DFT results

With r2SCAN+U with spin-orbit coupling, we obtain for Mn2IF3 [C2, no. 5] a canting angle of 0.78 ° and a weak moment per magnetic atom of 0.070 μB.
Calculations on BiMnO(BO3) [Pnma, no. 62] with r2SCAN+U with spin-orbit coupling yield a canting angle of 0.00 ° and a weak moment per magnetic atom of 0.000 μB.
Calculations on MnHfO3 [R3c] with r2SCAN+U with spin-orbit coupling yield a canting angle of 0.18 ° and a weak moment per magnetic atom of 0.014 μB.